DFT results

harmonic transition-state theory on RPBE//rev-vdW-DF2 predicts that Ir–ring bond cleavage in Ir(cyclo[CCHCHCHCH])(CH₂CHCHCH₂)* on Ir(211) to give adsorbed Ir(CH₂CHCHCH₂) and adsorbed cyclo[CCHCHCHCH] (remark: an adsorbate's ring lies on the surface, and has nearly left its metal) has a log10 of the rate constant of the forward reaction in s⁻¹ at 200 °C of 0.7, a log10 of the rate constant of the forward reaction in s⁻¹ at 300 °C of 3.0 and a log10 of the rate constant of the forward reaction in s⁻¹ at 400 °C of 4.6.

harmonic transition-state theory on optB88-vdW//rev-vdW-DF2 gives the reaction Al(CH3CH(CH2)CH3)I* → AlI* + CH3CH(CH2)CH3* on Al/Cu-terminated θ-CuAl2(101) (remark: the same calculation in rev-vdW-DF2 missed its lab check on barriers) a log10 of the rate constant of the forward reaction in s⁻¹ at 200 °C of 3.1, a log10 of the rate constant of the forward reaction in s⁻¹ at 300 °C of 4.8, a log10 of the rate constant of the forward reaction in s⁻¹ at 400 °C of 5.9 and a log10 of the reverse reaction rate per site in s⁻¹ at unit coverages and 300 °C of 6.7.

harmonic transition-state theory on rev-vdW-DF2 gives the SiH₂N(CH₃)₂* → N(CH₃)₂* + SiH₂* step on the Ni/Si-terminated NiSi(010) slab (bulk axes ordered b < a < c) (remark: this method missed its lab check on barriers) a log10 of the rate constant of the forward reaction in s⁻¹ at 200 °C of 11.1, a log10 of the rate constant of the forward reaction in s⁻¹ at 300 °C of 11.4, a log10 of the rate constant of the forward reaction in s⁻¹ at 400 °C of 11.7 and a log10 of the reverse reaction rate per site in s⁻¹ at unit coverages and 300 °C of 9.9.

harmonic transition-state theory on rev-vdW-DF2 gives the reaction MoCp2Cl2* → Mo(cyclo[CCHCHCHCH])CpCl2* + H* on Mo(110) precovered with 6.8 Cl per nm² (simulation cell of 1.75 nm² in the surface plane) (remark: this method missed its lab check on clean surfaces' barriers; an adsorbed state may be short-lived; may be too fast, as any rise to the separated fragments isn't counted) a log10 of the rate constant of the forward reaction in s⁻¹ at 200 °C of 5.4, a log10 of the rate constant of the forward reaction in s⁻¹ at 300 °C of 6.6 and a log10 of the rate constant of the forward reaction in s⁻¹ at 400 °C of 7.4.

harmonic transition-state theory on optB88-vdW//rev-vdW-DF2 gives SiFI₂* dissociation to SiFI* and I* on C54-phase TiSi₂(131) with mixed Si/Ti termination (indexed with a < b < c) (remark: the same calculation in rev-vdW-DF2 missed its lab check on barriers) a log10 of the rate constant of the forward reaction in s⁻¹ at 200 °C of 12.2, a log10 of the rate constant of the forward reaction in s⁻¹ at 300 °C of 12.3, a log10 of the rate constant of the forward reaction in s⁻¹ at 400 °C of 12.3 and a log10 of the reverse reaction rate per site in s⁻¹ at unit coverages and 300 °C of 6.4.

harmonic transition-state theory on r²SCAN+rVV10//rev-vdW-DF2 predicts that SiI₂CH₂CHCH₂* → CH₂CHCH₂* + SiI₂* on Co/Si-terminated CoSi₂(110) (remark: the same calculation in rev-vdW-DF2 missed its lab check on barriers; no saddle, and the path may rise further) has a log10 of the rate constant of the forward reaction in s⁻¹ at 200 °C of 0.2, a log10 of the rate constant of the forward reaction in s⁻¹ at 300 °C of 2.7 and a log10 of the rate constant of the forward reaction in s⁻¹ at 400 °C of 4.4.

harmonic transition-state theory on RPBE//rev-vdW-DF2 predicts that cleavage of ZrBr₃* into ZrBr₂* + Br* on a D0₂₃ ZrAl₃(110) slab terminated by Al has a log10 of the rate constant of the forward reaction in s⁻¹ at 200 °C of 10.7, a log10 of the rate constant of the forward reaction in s⁻¹ at 300 °C of 11.1, a log10 of the rate constant of the forward reaction in s⁻¹ at 400 °C of 11.3 and a log10 of the reverse reaction rate per site in s⁻¹ at unit coverages and 300 °C of 7.1.

harmonic transition-state theory on r²SCAN+rVV10//rev-vdW-DF2 gives the reaction CH3NH* → CH2NH* + H* on Al-terminated NiAl(100) (remark: the same calculation in rev-vdW-DF2 missed its lab check on barriers; the barrier may be too low, as DFT didn't follow the whole path) a log10 of the rate constant of the forward reaction in s⁻¹ at 200 °C of 1.2, a log10 of the rate constant of the forward reaction in s⁻¹ at 300 °C of 3.3, a log10 of the rate constant of the forward reaction in s⁻¹ at 400 °C of 4.7 and a log10 of the reverse reaction rate per site in s⁻¹ at unit coverages and 300 °C of 0.7.

harmonic transition-state theory on rev-vdW-DF2 predicts that the reaction (CH3)2NNH2* → N(CH3)2* + NH2* on Rh(111) precovered with 3.0 CH2CHCH2 per nm² (1.01 nm² cell) (remark: this method missed its lab check on clean surfaces' barriers; may be too fast, as any rise to the separated fragments isn't counted) has a log10 of the rate constant of the forward reaction in s⁻¹ at 200 °C of 9.9, a log10 of the rate constant of the forward reaction in s⁻¹ at 300 °C of 10.6 and a log10 of the rate constant of the forward reaction in s⁻¹ at 400 °C of 11.1.

harmonic transition-state theory on RPBE//rev-vdW-DF2 gives the reaction Ti(CH3)(NH3)Cp2* → Ti(NH3)Cp2* + CH3* on N/Ti-terminated TiN(100) (remark: only an estimate, as no saddle converged) a log10 of the rate constant of the forward reaction in s⁻¹ at 200 °C of 3.5, a log10 of the rate constant of the forward reaction in s⁻¹ at 300 °C of 5.3, a log10 of the rate constant of the forward reaction in s⁻¹ at 400 °C of 6.6 and a log10 of the reverse reaction rate per site in s⁻¹ at unit coverages and 300 °C of 13.1.

harmonic transition-state theory on r²SCAN+rVV10//rev-vdW-DF2 gives the dissociation of adsorbed (CH₃)₃CNH₂ into adsorbed CH₃C(CH₂)(CH₃)NH₂ and H on CH₂CHCHCH₂-precovered Ru(0001) (2.0 CH₂CHCHCH₂ per nm²) (simulation cell of 1.02 nm² in the surface plane) (remark: the same calculation in rev-vdW-DF2 missed its lab check on clean surfaces' barriers; may be too fast, as any rise to the separated fragments isn't counted) a log10 of the rate constant of the forward reaction in s⁻¹ at 200 °C of 6.7, a log10 of the rate constant of the forward reaction in s⁻¹ at 300 °C of 7.7 and a log10 of the rate constant of the forward reaction in s⁻¹ at 400 °C of 8.5.

harmonic transition-state theory on optB88-vdW//rev-vdW-DF2 predicts that the bond-breaking step that turns adsorbed HfH(NH₂)F into adsorbed Hf(NH₂)F plus hydrogen adatom on Hf/N-terminated HfN(100) (remark: the same calculation in rev-vdW-DF2 missed its lab check on barriers) has a log10 of the rate constant of the forward reaction in s⁻¹ at 200 °C of 6.7, a log10 of the rate constant of the forward reaction in s⁻¹ at 300 °C of 7.9, a log10 of the rate constant of the forward reaction in s⁻¹ at 400 °C of 8.7 and a log10 of the reverse reaction rate per site in s⁻¹ at unit coverages and 300 °C of 9.5.

harmonic transition-state theory on rev-vdW-DF2 gives *Al(CH₃)₂Cl decomposition to *Al(CH₃)Cl + *CH₃ over the Al-terminated (110) facet of Al₃Ti already covered by 6.4 I adatoms per nm² (simulation cell of 1.4 nm² in the surface plane) (remark: this method missed its lab check on clean surfaces' barriers; the surface itself rearranges; the layer rearranges into a lower form than its reference; an adsorbed state may be short-lived; the layer has a lower arrangement that the search missed; the barrier may be too high, as the path starts above the reactants' lowest state; counts from the reactant's rearranged layer; the top may be too high, as its layer is in a higher form than the reactant's; DFT didn't follow the whole path; may be too fast, as any rise to the separated fragments isn't counted) a log10 of the rate constant of the forward reaction in s⁻¹ at 200 °C of -8.4, a log10 of the rate constant of the forward reaction in s⁻¹ at 300 °C of -5.0 and a log10 of the rate constant of the forward reaction in s⁻¹ at 400 °C of -2.7.

harmonic transition-state theory on optB88-vdW//rev-vdW-DF2 predicts that CH₃OH(ads) → CH₃(ads) + OH(ads) on HfSi(210) (Si termination, cell axes b < c < a) (remark: the same calculation in rev-vdW-DF2 missed its lab check on barriers) has a log10 of the rate constant of the forward reaction in s⁻¹ at 200 °C of 2.4, a log10 of the rate constant of the forward reaction in s⁻¹ at 300 °C of 4.5, a log10 of the rate constant of the forward reaction in s⁻¹ at 400 °C of 6.0, a log10 of the reverse reaction rate per site in s⁻¹ at unit coverages and 300 °C of -3.6 and a log10 of the reactive sticking probability at 300 °C of -1.7.

harmonic transition-state theory on RPBE//rev-vdW-DF2 predicts that the reaction Sc(MeCp)3* → Sc(cyclo[C(CH2)CHCHCHCH])(MeCp)2* + H* on Al/Sc-terminated Al3Sc(111) precovered with 6.9 CH3 per nm² (simulation cell of 2.03 nm² in the surface plane) (remark: the surface itself rearranges; the layer rearranges into a higher form than its reference, and a lower one may exist; may be too fast, as any rise to the separated fragments isn't counted; the reactant is unbound in this method, so this means little) has a log10 of the rate constant of the forward reaction in s⁻¹ at 200 °C of -13.0, a log10 of the rate constant of the forward reaction in s⁻¹ at 300 °C of -8.7 and a log10 of the rate constant of the forward reaction in s⁻¹ at 400 °C of -5.6.

harmonic transition-state theory on rev-vdW-DF2 gives the reaction H₂* → 2 H* on Si-terminated tetragonal WSi₂(112) precovered with 9.6 Cl per nm² (simulation cell of 1.24 nm² in the surface plane) (remark: this method missed its lab check on clean surfaces' barriers; a stray imaginary mode, so a lower structure may lie near; the surface itself rearranges; the layer rearranges into a lower form than its reference; the barrier may be far too high, as the path may not begin at the reactant's lowest pose; the saddle has no imaginary mode on a rigid slab; counts from the reactant's rearranged layer; the search may have missed a lower arrangement of the layer; may include a further rebuilding of the surface; DFT didn't follow the whole path) a log10 of the rate constant of the forward reaction in s⁻¹ at 200 °C of 2.6, a log10 of the rate constant of the forward reaction in s⁻¹ at 300 °C of 3.8 and a log10 of the rate constant of the forward reaction in s⁻¹ at 400 °C of 4.6.

harmonic transition-state theory on r²SCAN+rVV10//rev-vdW-DF2 gives the reaction Mo(N(CH3)2)3(NH2)* + H* → Mo(N(CH3)2)2(NH2)* + HN(CH3)2* on Mo/N-terminated β-Mo2N(001) (remark: the same calculation in rev-vdW-DF2 missed its lab check on barriers; may include the slab's own magnetism; the saddle is only one stage's, and another may be higher; DFT didn't follow the whole path) a log10 k_fwd (s⁻¹ per site, unit coverages) at 200 °C of -4.8, a log10 k_fwd (s⁻¹ per site, unit coverages) at 300 °C of -1.7, a log10 k_fwd (s⁻¹ per site, unit coverages) at 400 °C of 0.5 and a log10 of the reverse reaction rate per site in s⁻¹ at unit coverages and 300 °C of -1.9.

harmonic transition-state theory on optB88-vdW//rev-vdW-DF2 gives the reaction SiH4* + F* → SiH3* + HF* on Si-terminated PtSi(011) (axes b < a < c) precovered with 5.1 F per nm² (1.58 nm² cell) (remark: the same calculation in rev-vdW-DF2 missed its lab check on clean surfaces' barriers; it may split as it lands; the surface itself rearranges; the barrier may be too high, as the path starts above the reactants' lowest state) a log10 k_fwd (s⁻¹ per site, unit coverages) at 200 °C of -9.7, a log10 k_fwd (s⁻¹ per site, unit coverages) at 300 °C of -5.9 and a log10 k_fwd (s⁻¹ per site, unit coverages) at 400 °C of -3.2.

harmonic transition-state theory on optB88-vdW//rev-vdW-DF2 predicts that the reaction Al(N(CH3)2)(EtCp)* → Al(EtCp)* + N(CH3)2* on Al/Ir-terminated IrAl(110) (remark: the same calculation in rev-vdW-DF2 missed its lab check on barriers; an adsorbate's ring lies on the surface, and has nearly left its metal; the barrier may be far too high, as the path may not begin at the reactant's lowest pose) has a log10 of the rate constant of the forward reaction in s⁻¹ at 200 °C of 4.2, a log10 of the rate constant of the forward reaction in s⁻¹ at 300 °C of 5.8 and a log10 of the rate constant of the forward reaction in s⁻¹ at 400 °C of 6.9.

harmonic transition-state theory on RPBE//rev-vdW-DF2 gives AlHF₂* dissociation to AlF₂* + H* at the (111) surface of platinum (remark: the saddle is mainly another motion than the bond's breaking) a log10 of the rate constant of the forward reaction in s⁻¹ at 200 °C of 12.8, a log10 of the rate constant of the forward reaction in s⁻¹ at 300 °C of 12.8, a log10 of the rate constant of the forward reaction in s⁻¹ at 400 °C of 12.8, a log10 of the reverse reaction rate per site in s⁻¹ at unit coverages and 300 °C of -2.1 and a log10 of the reactive sticking probability at 300 °C of -1.2.

harmonic transition-state theory on optB88-vdW//rev-vdW-DF2 gives the reaction TaCp(CO)4* + H* → Ta(CO)4* + CpH* on N-terminated ε-TaN(10-11) (remark: the same calculation in rev-vdW-DF2 missed its lab check on barriers; only an estimate, as no saddle converged) a log10 k_fwd (s⁻¹ per site, unit coverages) at 200 °C of 5.2, a log10 k_fwd (s⁻¹ per site, unit coverages) at 300 °C of 6.8, a log10 k_fwd (s⁻¹ per site, unit coverages) at 400 °C of 8.0 and a log10 of the reverse reaction rate per site in s⁻¹ at unit coverages and 300 °C of -3.1.

harmonic transition-state theory on rev-vdW-DF2 predicts that SiH₃Cl* dissociation into SiH₃* and Cl* on Si-terminated TaSi₂(10-12) with 6.5 preadsorbed I atoms per nm² (simulation cell of 1.53 nm² in the surface plane) (remark: this method missed its lab check on clean surfaces' barriers; the surface itself rearranges; an adsorbed state may be short-lived; the barrier may be far too high, as the path may not begin at the reactant's lowest pose; the search may have missed a lower arrangement of the layer) has a log10 of the rate constant of the forward reaction in s⁻¹ at 200 °C of -7.7, a log10 of the rate constant of the forward reaction in s⁻¹ at 300 °C of -4.6 and a log10 of the rate constant of the forward reaction in s⁻¹ at 400 °C of -2.4.

harmonic transition-state theory on rev-vdW-DF2 predicts that the reaction Al(CH₃)₃* + NiCl₂* → Al(CH₃)₃Cl* + NiCl* on the Al-terminated Ni₂Al₃(10-11) surface (remark: this method missed its lab check on barriers; further bonds break past the saddle) has a log10 k_fwd (s⁻¹ per site, unit coverages) at 200 °C of 4.8, a log10 k_fwd (s⁻¹ per site, unit coverages) at 300 °C of 6.1, a log10 k_fwd (s⁻¹ per site, unit coverages) at 400 °C of 6.9 and a log10 of the reverse reaction rate per site in s⁻¹ at unit coverages and 300 °C of 6.8.